Q: What does ωB97X-D3(BJ) give for the gas-phase reaction CH3CH2OH + Si(O)(OSiH3)2 → Si(OH)(OSiH3)2(OCH2CH3) (second reactant: a molecular model of a silanone, which is an Si=O; surface modeled: silica)?
A: The d(H-O) for the reacting bond of reactant 1 is 0.96 Å and the BO_Mayer(H–O) of the reacting bond in reactant 1 is 0.98.

Q: What does ωB97X-D3(BJ) give for the transition state of the gas-phase protolysis Ir(acac)(CO)2 + HCl → IrCl(CO)2 + Hacac (singlet path; Hacac: acetylacetone (enol), acac: acetylacetonate)?
A: The d(H–O) of the forming bond is 1.16 Å and the forming-bond H-O Mayer BO is 0.46.

Task: estimate the ωB97X-D3(BJ) result for the transition state of the gas-phase reaction Ru(tmm)(CO)2 + Si(OH)(CH3)(OSiH3)2 → RuH(OSi(CH3)(OSiH3)2)(tmm)(CO)2 (singlet path; second reactant: a molecular model of a silanol beside a methyl; surface modeled: a low-k organosilicate; tmm: trimethylenemethane).
Answer: H-O distance (breaking bond) 1.58 Å, Mayer bond order for the H-O bond being cleaved 0.16, d(Ru–H) of the forming bond 1.59 Å, forming-bond Ru-H Mayer BO 0.59, d(Ru–O) of the forming bond 2.14 Å and forming-bond Ru-O Mayer BO 0.47

Task: estimate the ωB97X-D3(BJ) result for the product complex of the gas-phase protolysis Ir(acac)3 + HCl → Ir(acac)2Cl + Hacac (singlet; Hacac: acetylacetone (enol), acac: acetylacetonate).
Answer: H-O bond distance (bond that forms during the reaction) 0.99 Å and Mayer bond order of the new H–O bond made by the reaction 0.90

Task: estimate the ωB97X-D3(BJ) result for the transition state of the gas-phase reaction Ru(C6H6) + Si(OH)4 → RuH(OSi(OH)3)(C6H6) (triplet path; second reactant: a molecular model of a silanol, in a model with no Si-H; surface modeled: silica) (remark: another of the model's groups binds in the highest saddle, which may lie too low).
Answer: H-O distance (breaking bond) 1.40 Å, Mayer bond order for the H-O bond being cleaved 0.30, d(Ru–H) of the forming bond 1.63 Å, forming-bond Ru-H Mayer BO 0.60, d(Ru–O) of the forming bond 2.10 Å and forming-bond Ru-O Mayer BO 0.43

Task: estimate the ωB97X-D3(BJ) result for the gas-phase reaction CH3CH2OH + cyclo[OSiH2OSiH2] → CH3CH2OSiH2OSiH2OH (second reactant: a molecular model of a siloxane ring of two Si; surface modeled: silica).
Answer: d(H-O) for the reacting bond of reactant 1 0.96 Å, BO_Mayer(H–O) of the reacting bond in reactant 1 0.98, length of the reacting Si–O bond in the second reactant 1.68 Å, Mayer bond order of the second reactant's reacting silicon–oxygen bond 1.06 and Hirshfeld charge of the reacting Si atom in the second reactant 0.5 e

Q: What does ωB97X-D3(BJ) give for the product complex of the gas-phase protolysis Cu(acac)2 + HCl → Cu(acac)Cl + Hacac (doublet; Hacac: acetylacetone (enol), acac: acetylacetonate)?
A: The H-O bond distance (bond that forms during the reaction) is 1.00 Å and the Mayer bond order of the new H–O bond made by the reaction is 0.90.

Q: What does ωB97X-D3(BJ) give for the pre-reaction adduct of CH3C(O)OH with the NHSiH2NHSiH2 ring en route to CH3C(O)OSiH2NHSiH2NH2 in the gas phase (singlet; second reactant: a molecular model of a silazane ring of two Si; surface modeled: silicon nitride)?
A: The H–O separation for the bond that undergoes scission in the reaction is 1.00 Å, the Mayer bond order of the reaction's scissile H–O bond is 0.90, the Si–N separation for the bond that undergoes scission in the reaction is 1.77 Å, the Mayer bond order of the reaction's scissile Si–N bond is 0.97, the H-N bond distance (bond that forms during the reaction) is 1.81 Å and the Mayer bond order of the new H–N bond made by the reaction is 0.13.

Q: What does ωB97X-D3(BJ) give for the reactant complex of the gas-phase reaction Al(CH3CH(CH3)O)(CH3)2 + SiH3NHSiH3 → Al(N(SiH3)2)(CH3)2 + CH3CH(CH3)OH (singlet; second reactant: a molecular model of an imide bridge; surface modeled: silicon nitride)?
A: The H-O bond distance (bond that forms during the reaction) is 2.57 Å and the Mayer bond order of the new H–O bond made by the reaction is 0.00.

Task: estimate the ωB97X-D3(BJ) result for the gas-phase addition of CH3OH to MoO2F2 to form MoO(CH3O)(OH)F2.
Answer: distance in the product between the formerly bonded H and O atoms 3.43 Å, Mayer bond order (MBO) of the cleaved H–O bond in the product 0.00, r_Mo–O (new bond, product geometry) 1.83 Å, product Mayer bond order for the newly created Mo–O bond 1.09, r_H–O (new bond, product geometry) 0.97 Å and product Mayer bond order for the newly created H–O bond 0.94

Task: estimate the ωB97X-D3(BJ) result for the reactant complex of the gas-phase protolysis Ir(acac)3 + HCl → Ir(acac)2Cl + Hacac (singlet; Hacac: acetylacetone (enol), acac: acetylacetonate).
Answer: H-O bond distance (bond that forms during the reaction) 1.78 Å and Mayer bond order of the new H–O bond made by the reaction 0.04

Task: estimate the ωB97X-D3(BJ) result for the reactant complex of the gas-phase reaction Al(CH3CH(CH3)O)(CH3)2 + Si(OH)(OSiH3)3 → Al(OSi(OSiH3)3)(CH3)2 + CH3CH(CH3)OH (singlet; second reactant: a molecular model of a lone silanol; surface modeled: silica).
Answer: H-O bond distance (bond that forms during the reaction) 1.86 Å and Mayer bond order of the new H–O bond made by the reaction 0.06